First-principles data

Compound, System, Method, Remark, Quadrupole coupling C_Q of ⁷¹Ga [MHz]
"a-InGaZnO4 (low density, 5.24 g/cc)", "Ga atom (bonded to 4 O; 3.50 Å from the defect) at an O vacancy holding one H (charge -1; as H on metal; the missing O was bonded to 2 In and 1 Ga; nearest metals In at 1.6 Å, In at 2.0 Å, In at 2.9 Å, In at 3.5 Å and Ga at 3.5 Å)", LAK on r2SCAN geometries, "such values missed their lab check; a learned potential made the glass; metals trap two of the electrons, and in HSE06 such forms are almost never as stable as charge +1", -16.2